DFT results

## the aqueous equilibrium [SiO2(OH)2]²⁻ + C6H6O2 ⇌ [SiO(C6H4O2)(OH)2]²⁻ + H2O, ligand, in any protonation state: catecholate
ωB97M-V/SMD//B3LYP-D4 with 12 explicit outer waters results
remark: not checked against measurements, and ωB97M-V/SMD's mean absolute error on binding constants is 1.8 log units
log10 of the equilibrium constant at 25 °C: 0.9
standard Gibbs energy of reaction at 25 °C: -5.3 kJ/mol

## In2O3 (amorphous), In atom (neighbours O at 2.09, 2.13, 2.14, 2.16, 2.28 and 2.60 Å; nearest metal In at 3.23 Å), defect-free, quenched sample 4
HSE06 ΔSCF on r2SCAN geometries results
remark: not checked against measurements; a learned potential made the glass
core-level In 3d binding-energy shift (relative to its element's mean in the defect-free film): 0.14 eV

## elementary step CH3C(CH)OH* + * → CH2C(CH)OH* + H* on Ru(10-15)
harmonic transition-state theory on rev-vdW-DF2 results
remark: this method missed its lab check on barriers
log10 of the forward rate constant in s⁻¹ (200 °C): 9.1
log10 of the forward rate constant in s⁻¹ (300 °C): 9.8
log10 of the forward rate constant in s⁻¹ (400 °C): 10.2
log10 of the backward rate constant in s⁻¹ (300 °C, per site at unit coverages): 6.0

## gaseous GaH(OMe)2⁻, doublet, anion of: hydridodimethoxogallium
ωB97X-D3(BJ) results
Hirshfeld charge on the Ga atom: 0.11 e
Hirshfeld charge on the lone H on the central Ga: -0.20 e
Hirshfeld charge on each methoxo ligand: -0.45 e
Hirshfeld spin population on the Ga atom: 0.71
Hirshfeld spin population on the lone H on the central Ga: 0.09
Hirshfeld spin population on each methoxo ligand: 0.09

## B-substituted wurtzite Al0.75Sc0.25N (8.33% cation-site substitution), (0001) film at +2% biaxial strain, one quasi-random Al32Sc12B4N48 cell, uniform polarization reversal through the layered hexagonal structure
DFT (LDA) results
remark: the same calculation in r2SCAN+rVV10 missed its lab check; real films switch at far lower fields
intrinsic coercive field from the path's steepest slope (forward): 12.4 MV/cm
intrinsic coercive field from the path's steepest slope (backward): 14.5 MV/cm

## indium gallium zinc oxide (R3m, #160), K replacing Zn
r2SCAN with HSE06 band edges results
remark: a further charge may be stable; this method missed its lab check
highest stable charge: 0.00 e
lowest stable charge: -1 e

## Si(100)-(2×1), with one Br on each dimer atom, etch step Br2(g) → Br (near the surface, with no covalent bond to it) + Br (on its neighbour Si), with none of the surface's bonds parted, where Br isn't free, but shares its unpaired electron with Br, 2.9 Å away (the first reaction of Br2 near the Si-Si back bond of (*Si)2(*SiBr)SiBr), 1.18 nm² cell
transition-state theory on r2SCAN+rVV10 results
remark: this method missed its lab check on barriers; a higher saddle may lie on the way; a lower path may exist; a spin crossing wasn't calculated; a structure isn't fully relaxed; another bond may react more easily; the saddle may be that of another motion
log10 of the rate of crossing the barrier in s⁻¹ (from the gas at 1 Torr, per free site, 25 °C): -19.1
log10 of the rate of crossing the barrier in s⁻¹ (from the gas at 1 Torr, per free site, 250 °C): -9.7
log10 of the rate of crossing the barrier in s⁻¹ (from the gas at 1 Torr, per free site, 600 °C): -4.6
log10 of the rate constant of crossing the barrier in s⁻¹ (from the adsorbed state, 25 °C): -12.5
log10 of the rate constant of crossing the barrier in s⁻¹ (from the adsorbed state, 250 °C): -1.7
log10 of the rate constant of crossing the barrier in s⁻¹ (from the adsorbed state, 600 °C): 4.1

## splitting of the Si–Si bond of the SiGe model cluster SiH(GeH3)2-SiH3 in water with OH⁻ as the etching species, 3 further explicit waters, etchant at 1 mol/L, associative path
ωB97M-V/SMD//B3LYP-D4 results
remark: this method missed its lab check
Gibbs energy of the reactant complex relative to the separated reactants (25 °C): 30.9 kJ/mol
Gibbs energy of the first transition state relative to the separated reactants (Si-O forms, 25 °C): 52.5 kJ/mol
Gibbs energy of the first intermediate relative to the separated reactants (adduct, 25 °C): 25.9 kJ/mol
Gibbs energy of the second transition state relative to the separated reactants (Si-Si breaks, 25 °C): 62.5 kJ/mol
Gibbs energy of the second intermediate relative to the separated reactants (with the bond broken and a new group on the center, 25 °C): 42.5 kJ/mol
Gibbs energy of the product complex relative to the separated reactants (25 °C): -57.6 kJ/mol

## α-quartz SiO2 (P3_221, no. 154), N incorporated on the O sublattice complexed with As incorporated on the Si sublattice (NO–AsSi), charge +1, C1 symmetry
DFT-r2SCAN results
bond length N-Si (at the defect): 1.763 Å
net spin moment: 1 μB

## reaction MeCpH* → (MeCp)* + H* on Rh(211), MeCpH: 1-methylcyclopentadiene
RPBE//rev-vdW-DF2 results
remark: not checked against measurements
reaction energy (each species adsorbed separately): -0.20 eV

## BaRhIn2 (Cmcm, no. 63), r2SCAN structure, axes a < c < b
r2SCAN with spin–orbit coupling + Boltzmann transport with a constant relaxation time results
remark: the same calculation in r2SCAN missed its lab check on Hall coefficients for a constant mean free path
ordinary weak-field Hall coefficient at 295 K (negative if electron-like) (field along a): -0.216 ×10⁻¹⁰ m³/C
ordinary weak-field Hall coefficient at 295 K (negative if electron-like) (field along b): 5.38 ×10⁻¹⁰ m³/C
ordinary weak-field Hall coefficient at 295 K (negative if electron-like) (field along c): 2.31 ×10⁻¹⁰ m³/C
ordinary weak-field Hall coefficient at 295 K (negative if electron-like) (averaged over directions): 2.49 ×10⁻¹⁰ m³/C

## clean Ge(001)-2x1, reaction GeH4(g) → GeH3* + H* (dissociative adsorption) at neighbouring atoms of two dimers in one row (bare Ge and bare Ge), 2.56 nm² cell
r2SCAN+rVV10 results
Ge-Ge distance at the transition state (a bond that the reaction forms): 2.93 Å
H-Ge distance at the transition state (a bond that the reaction forms): 1.76 Å
Ge-H distance at the transition state (a bond that the reaction breaks): 1.81 Å
lower bound on the transition state's imaginary frequency: 328 cm-1

## clean copper (111) surface, bis(ethylcyclopentadienyl)ruthenium adsorbed on a full inhibitor layer of 3-hexyne (bound by hexyne → C6H9* + ½ H2; 2.7 per nm²), 1.48 nm² cell
r2SCAN+rVV10 results
shortest distance from the molecule's Ru to an inhibitor's H: 2.91 Å
height of the precursor's Ru above the undisturbed layer's top heavy atom: 2.3 Å
net Bader charge of the adsorbed molecule: 0.02 e

## gaseous ZrCl3(NC4H8)⁻, doublet, anion of: trichloro(pyrrolidino)zirconium
ωB97X-D3(BJ) results
zero-point energy: 3.316 eV

## adsorbate-free W(110), surface W atom (bonded to H and 10 W, and to N of the adsorbate; 0.1 Å above the adsorbate-free surface's top heavy atom) beside reacted NH2 (split into NH (on W) and H (on W)), coverage 0.88 per nm²
PBEsol ΔSCF on r2SCAN+rVV10 geometries results
remark: its lab check passed, but had no case like this; other products may be lower
core-level W 4f7/2 binding energy (from the Fermi level, calibrated to one measured line): 31.40 eV
core-level W 4f7/2 binding-energy shift (relative to the substrate's own line): 0.01 eV

## antipolar orthorhombic Hf0.5Zr0.5O2 (Pbca) with 3.12 cat.% Y, 3.12 cat.% Sc and charge-compensating oxygen vacancies (1.56% of O sites), stress-free, one quasi-random Hf15Zr15YScO63 cell
DFT (LDA) results
remark: not checked against measurements
energy relative to the polar Pca21 phase: -12.4 meV per formula unit

## the aqueous cleavage of the Si-O bond of Si(CH2SiH3)(OH)2-OSiH3 (a cluster model of a low-k film or a silane's monolayer) by OH⁻, 3 further explicit waters, etchant at 1 mol/L, associative path
ωB97M-V/SMD//B3LYP-D4 results
remark: this method missed its lab check
gas-phase electronic part of the Gibbs energy barrier at 25 °C: 28.3 kJ/mol
continuum solvation part of the Gibbs energy barrier at 25 °C: 24.0 kJ/mol
zero-point part of the Gibbs energy barrier at 25 °C: 2.8 kJ/mol
thermal enthalpy part of the Gibbs energy barrier at 25 °C: -6.0 kJ/mol
entropic (-TΔS) part of the Gibbs energy barrier at 25 °C: 14.7 kJ/mol

## monoclinic Hf0.5Zr0.5O2, space group P21/c, with Ge substituted on 25% of the cation sublattice, stress-free, one quasi-random Hf12Zr12Ge8O64 cell
DFT (LDA) results
remark: not checked against measurements; the monoclinic phase is strongly distorted
mean optical permittivity: 5.05

## GaAs, As-site vacancy complexed with Si incorporated on the Ga sublattice (VAs–SiGa), charge 0, atom: Ga with 3 As at 2.51 to 2.66 Å and 1 Ga at 2.77 Å, 2.0 Å from the defect
HSE06 ΔSCF on r2SCAN geometries results
remark: such values missed their lab check, which had only other elements; one k-point can split like atoms by about 0.3 eV
core-level Ga 2p binding-energy shift (relative to the perfect crystal): -0.20 eV

## amorphous InGaO_x (In/Ga = 1/1), Ga atom (bonded to 4 O; 3.36 Å from the defect) at an O vacancy (charge +2; the missing O was bonded to 2 In and 1 Ga; nearest metals In at 2.2 Å, In at 2.4 Å, Ga at 2.8 Å, Ga at 3.1 Å and Ga at 3.4 Å)
LAK on r2SCAN geometries results
remark: such values missed their lab check; a learned potential made the glass; includes a lasting rearrangement of the glass
quadrupole coupling C_Q of ⁷¹Ga: 20.0 MHz

## neutral Mo atom interacting with a neutral Bi atom in vacuum, lowest electronic state found, spin-unrestricted
scalar-relativistic r2SCAN results
net number of unpaired spins (1.6 Å apart): 3
net number of unpaired spins (1.8 Å apart): 3
net number of unpaired spins (2 Å apart): 3

## 3C-SiC (F-43m) with Sn on 6.25% of the Si sites (3.0×10²¹ cm⁻³), periodic array of neutral dopants, at the undoped r2SCAN lattice, no spin-orbit coupling
HSE06 on r2SCAN geometries results
remark: not checked against measurements
number of free carriers per dopant in the host's bands: 0.00
calculated band gap of the undoped host: 2.223 eV
calculated gap between the doped cell's filled and empty bands (at the sampled k-points): 2.226 eV

## polar orthorhombic (Pca21) ZrO2 with uncompensated vacancies on 3.12% of the O sites, (001) film at -2% biaxial strain, Zr32O62 cell, single domain, axis 1 the long one and 3 along the polarization as counted from fluorite
DFT (LDA) results
remark: not checked against measurements
elastic constant C11: 440 GPa
elastic constant C22: 377 GPa
elastic constant C33: 366 GPa
elastic constant C23: 141 GPa
elastic constant C13: 147 GPa
elastic constant C12: 208 GPa

## Cl_Se in free-standing monolayer GaSe
r2SCAN+rVV10 results
most stable charge with Fermi level in mid gap: 1 e

## ε-HfH2, r2SCAN structure
PBEsol + Boltzmann transport with a constant relaxation time results
remark: the same calculation in r2SCAN missed its lab check on Hall coefficients for a constant mean free path
ordinary weak-field Hall coefficient at 295 K (negative if electron-like) (field along a): -5.08 ×10⁻¹⁰ m³/C
ordinary weak-field Hall coefficient at 295 K (negative if electron-like) (field along c): -11.0 ×10⁻¹⁰ m³/C
ordinary weak-field Hall coefficient at 295 K (negative if electron-like) (averaged over directions): -7.04 ×10⁻¹⁰ m³/C

## interstitial H in the near-interface region of the Al2O3/GaN(0001) system, 5.1 Å into the GaN from interface 2, the N face, (000-1), of GaN against Al2O3, bonded to 1 N at charge +1, bonded to 3 Ga at charge -1, Fermi level at the VBM of GaN, against H2 molecules
HISS results
remark: one site in one model; not checked against measurements
formation energy (charge +1): -1.18 eV
formation energy (charge 0): 3.13 eV
formation energy (charge -1): 5.46 eV

## gaseous LaI3, name: lanthanum triiodide
ωB97M-V//ωB97X-D3(BJ) results
change in the cation's energy on relaxing from the neutral's geometry (the cation is rearranged): -1.02 eV
change in the anion's energy on relaxing from the neutral's geometry: -0.23 eV

## Al on Hf's site in a stack of amorphous HfO2 between Pt(111) electrodes, 3.1 Å from the electrode's outer plane at interface 1, in the amorphous HfO2, at a site bonded to 6 O, 9.9×10¹³ per cm²
LAK results
remark: one site in one model; run without spin
number of Bader electrons that the electrode gains from the defect: -0.44
Bader charge of the Al atom: 2.60 e

## Li2AgAl (F-43m, no. 216), (001) top surface, current in that plane and perpendicular to [110], single crystal with fully diffuse surfaces
r2SCAN + a Boltzmann size-effect model results
remark: not checked against measurements; its bulk resistivity comes from a calculation that missed its lab check
square-wire resistivity at 295 K (5 nm wide): 25.0 μΩ cm
square-wire resistivity at 295 K (10 nm wide): 15.5 μΩ cm
square-wire resistivity at 295 K (20 nm wide): 10.8 μΩ cm

## clean molybdenum (110) surface, reaction MoCl5 → MoCl4* + Cl* at a full inhibitor layer of aniline (bound by aniline → C6H6N* + ½ H2; 2.6 per nm²), less one molecule per cell,, 1.54 nm² cell
optB88-vdW//r2SCAN+rVV10 results
remark: not checked against measurements
reaction energy (from the separated reactants to the adsorbed products): -5.77 eV

## oxygen vacancy in amorphous indium–gallium–zinc oxide (In:Ga:Zn atomic ratio 5:1:3), 168-atom sample no. 6
HSE06 (relaxed in HSE06) + transition-state theory with r2SCAN prefactors results
remark: a learned potential made the glass; not checked against measurements
log10 of the defect's diffusivity in cm²/s (charge +2, at 100 °C): -17.3
log10 of the defect's diffusivity in cm²/s (charge +2, at 200 °C): -13.6
log10 of the defect's diffusivity in cm²/s (charge +2, at 300 °C): -11.2
log10 of the defect's diffusivity in cm²/s (charge +2, at 400 °C): -9.6

## reaction Ta((CH3)3CN)* → Ta* + (CH3)3CN* on N-terminated ε-TaN(10-11)
harmonic transition-state theory on rev-vdW-DF2 results
remark: this method missed its lab check on barriers; no saddle, and the path may rise further
log10 of the forward rate constant in s⁻¹ (200 °C): 1.6
log10 of the forward rate constant in s⁻¹ (300 °C): 3.6
log10 of the forward rate constant in s⁻¹ (400 °C): 5.0
log10 of the backward rate constant in s⁻¹ (300 °C, per site at unit coverages): 5.2